Computed values

With DFT-HSE06, we obtain for F on O's site next to Sc on Hf's site in HfZrO4 (Pc) (polar orthorhombic phase, Hf and Zr in alternate (001) planes, charge -1, spin 1/2, on the O site with 2 Hf and 1 Zr at a mean 2.11 Å, about C1 symmetry, nucleus: Hf with 7 O at 2.06 to 2.32 Å, 3.26 Å from the atom with the most spin) (remark: hardly checked against measurements for such a metal; the isotropic part lacks core polarization) a hafnium-177 hyperfine interaction tensor eigenvalue closest to zero of -7.43 MHz, a hafnium-177 hyperfine interaction tensor eigenvalue with the middle absolute value of -12.9 MHz and a principal component of A(¹⁷⁷Hf) with the largest absolute value of -15.1 MHz.